DFT results

Calculations on MgCd₄Te₅ [I4̄m2] (-3% biaxial strain in (001), no Poisson relaxation) with DFT-HSE06 yield a lowest zone-centre optic mode frequency (negative when imaginary) of 27.85 1/cm. With DFT-PBEsol, we obtain for Ag₂InGaSSe₃ [P1] a lowest zone-centre optic mode frequency (negative when imaginary) of 23.03 1/cm. Calculations on Ca₄TiSiO₈ [Cmmm] with HSE12 yield a theoretical band gap of 4.97 eV. Calculations on TiAuB [P3̄m1] with RPA@r2SCAN yield a formation energy from the elements of -0.63 eV/atom. Calculations on BeZn₃Te₄ [P4̄3m] ((001) biaxial strain, ε = +1.5%) with CAM-B3LYP yield a theoretical band gap of 4.95 eV. With SevenNet-0 (machine-learned potential), we obtain for HfZr₂Rh [P4/mmm] a polycrystalline shear modulus in the Voigt-Reuss-Hill approximation of 14.59 GPa, an aggregate Young's modulus Y (VRH) of 42.05 GPa, an elastic stiffness constant C11 of 149.0 GPa, an elastic stiffness constant C12 of 116.4 GPa, an elastic stiffness constant C13 of 107.0 GPa and an elastic stiffness constant C33 of 121.8 GPa. With PET-MAD-S 1.6 (machine-learned potential), we obtain for Hf₂ZrCN₂ [P3m1] (remark: without LO-TO splitting) a highest optical phonon frequency at Γ of 573 1/cm. Calculations on HPbSeCl [C2/m] ((001) biaxial strain, ε = +3%) with r2SCAN+rVV10 yield an E_strain of 2.565 meV/atom and a mean in-plane stress (negative in compression) of 0.592 GPa. Calculations on Hf3TaAl2 [P-3m1] with DFT-HSE06 yield an average volume per atom of 19.1 Å³ per atom. Calculations on TiMoCu [P4/nmm] with EAM (force field) yield a bulk modulus B of 141 GPa. Calculations on BaSrAlGa3O8 [P3] with DFT-PBEsol (remark: doubtful) yield a directional harmonic mean hole mass ⟨1/m_h*⟩⁻¹ of 1.984 m0. With HISS, we obtain for Mg₂Ge₄S₃Se₃ [Cm] an average volume per atom of 21.3 Å³ per atom.